First-principles data

* Li4Co3Sb5O16 [Cm, monoclinic]: r2SCAN+U+rVV10 total magnetic moment per atom 0.00 μB/atom
* YHf2N3 [P-3m1]: the Boltzmann equation for a metal (on r2SCAN's electron-phonon coupling, with PBEsol's spin-orbit correction) conduction-electron mean free path at room temperature calculated with r2SCAN plus any correction for spin-orbit interaction 6.9 nm, resistivity due to phonon scattering at room temperature, calculated with the r2SCAN functional and any correction for spin-orbit interaction 15.62 μΩ cm, 300 K resistivity of 8-nm-wide square nanowires from r2SCAN, corrected for spin-orbit interaction where applicable 28.5 μΩ cm, Drude momentum relaxation time of electrons at room temperature in r2SCAN, with any spin-orbit coupling correction included 6.8 fs, r2SCAN electrical resistivity anisotropy ratio (max/min, including any SOC correction) 1.05, phonon-limited resistivity at room temperature along the most conductive direction (r2SCAN, with any spin-orbit correction) 15.11 μΩ cm